We ran MGGAC on Si₃NbO₈ (space group No. 65) and found that its electronic density of states near the Fermi level (within about 0.4 eV) is 0.113 states/eV per atom.
We ran r2SCAN on Pb₂Sr₃Ba₃SiGe₃ (space group No. 5) and found that its electronic density of states near the Fermi level (within about 0.4 eV) is 0.368 states/eV per atom, its VRH shear modulus G is 21.89 GPa, its modulus of elasticity (Hill average) is 53.94 GPa, its Poisson's ratio (Voigt–Reuss–Hill average) is 0.232, its isotropic aggregate VP is 3.382 km/s and its polycrystalline shear wave velocity is 1.998 km/s.
When Au₂Cr (space group No. 139) ([001] axis strained uniaxially by +2.4%) is calculated with LDA, the electronic density of states near the Fermi level (within about 0.4 eV) is 0.740 states/eV per atom, the highest spin magnetic moment among all atomic sites is 3.262 μB, the local orbital moment on the most magnetic species is -0.044 μB, the strain-induced change in total energy is 3.872 meV atom⁻¹ and the σ_uniaxial (tensile > 0) is 3.310 GPa.
When MnAg2 (space group Pnma) is calculated with r2SCAN, the electronic density of states near the Fermi level (within about 0.4 eV) is 0.402 states/eV per atom and the highest spin magnetic moment among all atomic sites is 4.264 μB.
We ran HSE06 on Sn3Si3C8 (space group R3m) and found that its electronic density of states near the Fermi level (within about 0.4 eV) is 0.021 states/eV per atom.
When Ta4ZrTe10 (space group R3m) is calculated with N12, the electronic density of states near the Fermi level (within about 0.4 eV) is 0.726 states/eV per atom.
When Al (space group No. 166) is calculated with r2SCAN, the electronic density of states near the Fermi level (within about 0.4 eV) is 0.211 states/eV per atom.
When SnIr₃Y₃ (space group No. 63) (lattice fixed to that of Y₃Co₃Sn) is calculated with PBEsol, the electronic density of states near the Fermi level (within about 0.4 eV) is 0.615 states/eV per atom.
When SbS₃ (space group No. 2) (lattice fixed to that of VS₃) is calculated with rVV10, the electronic density of states near the Fermi level (within about 0.4 eV) is 0.306 states/eV per atom.
We ran rev-vdW-DF2 on NbSe₂ (space group No. 205) and found that its electronic density of states near the Fermi level (within about 0.4 eV) is 1.155 states/eV per atom and its total energy relative to the octahedrally coordinated 1T polytype is 410.6 meV atom⁻¹.
When FePd3 (space group P4/mmm) is calculated with LDA (VWN), the electronic density of states near the Fermi level (within about 0.4 eV) is 1.079 states/eV per atom and the highest spin magnetic moment among all atomic sites is 3.240 μB. In experiments on FePd3 (AuCu3 type, Pm-3m), the ordered moment is 2.73 μB (for Fe, literature value, atomic order possibly incomplete).
We ran LDA on MoO2 (space group Pa-3) and found that its electronic density of states near the Fermi level (within about 0.4 eV) is 0.751 states/eV per atom, its spin polarization near the Fermi level is 17.24 % and its highest spin magnetic moment among all atomic sites is 1.206 μB.
We ran r2SCAN on Sc3Te4 (space group I-43d) and found that its electronic density of states near the Fermi level (within about 0.4 eV) is 0.878 states/eV per atom.
We ran LDA on TaNb6MoC4 (space group P3m1) and found that its electronic density of states near the Fermi level (within about 0.4 eV) is 0.475 states/eV per atom.
When HfPt₆Ge₄ (space group No. 187) is calculated with r2SCAN, the electronic density of states near the Fermi level (within about 0.4 eV) is 0.302 states/eV per atom, the VRH shear modulus G is 40.62 GPa, the modulus of elasticity (Hill average) is 112.8 GPa, the C11 is 211.4 GPa, the C12 is 129.7 GPa and the C13 is 157.5 GPa.
When Fe3Ga2Si4 (space group Cmcm) is calculated with r2SCAN, the electronic density of states near the Fermi level (within about 0.4 eV) is 0.312 states/eV per atom.